At the DFT-r2SCAN level, a (11-20)-oriented surface of trigonal AsCoO6Sr (P312) (9.7 Å slab) shows a surface energy of 0.75 J m⁻². At the r2SCAN+SOC level, a (100)-oriented surface of orthorhombic As4In5Sb (Imm2) (4.4 Å slab) (remark: doubtful: it includes the strain energy of another functional's geometry) shows a surface energy of 0.44 J m⁻². At the PET-OMat-S (machine-learned potential) level, the (10-10) surface of Y3Au2Ag3 (P-62m) (12.8 Å film) shows a surface energy of 1.15 J m⁻². At the DFT-HSE06 level, a (110)-oriented surface of tetragonal Ag7Cu (P4/mmm) (8.1 Å slab) (remark: doubtful: it includes the strain energy of another functional's geometry) shows a surface energy of 0.89 J m⁻². According to DFT-HSE06, a (100)-oriented surface of tetragonal AsPt3Y (I4mm) (4.0 Å slab) (remark: doubtful: it includes the strain energy of another functional's geometry) has a surface energy of 1.28 J m⁻². At the AM05 level, a (100)-oriented surface of tetragonal PtRhTiZn (I-4m2) (6.0 Å slab) (remark: doubtful: it includes the strain energy of another functional's geometry) shows a surface energy of 2.57 J m⁻². According to HISS, the (100) surface of Pu2Ni2Sn (P4/mbm) (7.0 Å film) (remark: not the ground state; doubtful: it includes the strain energy of another functional's geometry) has a surface energy of 1.05 J m⁻². According to DFT-r2SCAN, a (10-11)-oriented surface of trigonal CeLi2N2 (P-3m1) (5.4 Å slab) has a surface energy of 0.76 J m⁻².